Calculated properties

compound  space group  functional  mean interatomic distance between germanium and its 12 nearest neighbouring atoms [Å]
triclinic ordered Ni5Si0.5Ge0.5  P-1, #2  PBEsol  2.476